[TPSS] tetragonal barium titanium nickel phosphide (BaTiNiP2) [#119], neutral titanium-on-nickel antisite defect (Ti_Ni), 25-atom supercell, elemental reference states (remark: doubtful: it includes the strain energy of another functional's geometry): defect formation energy = 0.30 eV
[PBEsol] PtGeS [Pca21], (110) surface, 8.3 Å film: work function = 5.29 eV
[HSE06] monoclinic palladium aluminum antimonide (Pd8Al2Sb) [#12], (100) slab, 6.6 Å slab: work function = 4.53 eV
[r2SCAN] rhombohedral intermetallic Zr2V3Al [#166], zinc on the aluminum site (Zn_Al), site fraction 1/4: density of states within about 0.4 eV of the Fermi level = 1.435 states/eV per atom
[SCAN+rVV10] rhombohedral Pb3CdS2Se2 (11-20) surface [#166], 6.2 Å slab (remark: doubtful: it includes the strain energy of another functional's geometry): surface energy = 0.56 J/m2
[MS-B86bl] tetragonal intermetallic CaCu2Zn2 [#139], gallium on the zinc site (Ga_Zn), site fraction 1/10: density of states within about 0.4 eV of the Fermi level = 0.422 states/eV per atom
[r2SCAN] monoclinic scandium sesquitelluride (Sc2Te3) [#11], (010) slab, 10.1 Å slab: surface energy = 0.60 J/m2
[r²SCAN+D3(BJ)] trigonal bismuth telluride (Bi2Te) [#164], antimony on the bismuth site (Sb_Bi) (site 2 of 3), site fraction 1/24: lattice constant a = 4.459 Å, lattice constant c = 18.25 Å, mean distance from the doped site to its 6 nearest neighbours = 3.124 Å, change in volume per atom = -0.364 %
[r2SCAN] D03 Fe3Ga, aluminum on the gallium site (Al_Ga), site fraction 1/8: density of states within about 0.4 eV of the Fermi level = 0.742 states/eV per atom, spin polarisation near the Fermi level = -54.91 %, net spin moment of the cell = 60.9 μB, largest spin moment on one atom = 2.708 μB
[PBEsol+D3] rhombohedral ordered Rb2S0.5Se0.5 (11-20) surface [#166], 8.3 Å slab: electron affinity = 2.02 eV
[HSE06] tetragonal indium bismuth telluride (In3BiTe4) [#139], neutral indium-on-tellurium antisite defect (In_Te) (next to 2 Bi and 4 In), 32-atom supercell, elemental reference states (remark: doubtful: it includes the strain energy of another functional's geometry): defect formation energy = 0.57 eV
[r²SCAN+SOC] Sr2TiAlO6 [Fm-3m], La substituting for Sr, 1 in 8: density of states within about 0.4 eV of the Fermi level = 0.399 states/eV per atom
[SevenNet-0 (machine-learned potential)] rhombohedral Ge4SnSiN8 [#160]: elastic constant C44 = 106.8 GPa, highest zone-centre vibration of the computed cell = 755.5 cm⁻¹, energy of mixing from Ge2SiN4 and Ge2SnN4 in the R3m structure = 43.62 meV/atom, Poisson's ratio (Hill average) = 0.272, Vickers hardness (empirical estimate) = 17.54 GPa, longitudinal speed of sound in a polycrystal = 7.732 km/s
[r2SCAN] MgCu2Zn4 [I4/mmm], neutral Zn vacancy, 28-atom cell: mean outward shift of the defect site's first shell of neighbours = -0.146 Å, largest shift of a host atom = 1.674 Å
[r2SCAN] tetragonal intermetallic SrCoGa5 [#123], aluminum on the gallium site (Al_Ga) (12-fold site), site fraction 1/20: lattice constant a = 4.297 Å, lattice constant c = 6.981 Å, mean distance from the doped site to its 12 nearest neighbours = 3.060 Å, change in volume per atom = -0.106 %
[AM05] zinc-blende indium monoarsenide, phosphorus on the arsenic site (P_As), site fraction 1/16 (remark: doubtful: it includes the strain energy of another functional's geometry): substitution energy = 0.11 eV